Calculated properties

PBEsol predicts that the Al-terminated θ-CuAl2(110) / about 5 Å of melt-quenched TiN / Al-terminated θ-CuAl2(110) junction (small samples, N = 3, lowest-energy one taken, film stack named from the bottom layer upward, close-packed directions parallel) (remark: the same calculation in r2SCAN missed its lab check; a learned potential made the glass; the film has reacted with the leads) has a rigid work of separation (at the weakest rigid cut) of 2.69 J/m², a relaxed work of separation (at the weakest rigid cut) of 2.58 J/m², a rigid work of separation (between the lower CuAl2 and the TiN) of 3.07 J/m² and a rigid work of separation (between the TiN and the upper CuAl2) of 2.99 J/m².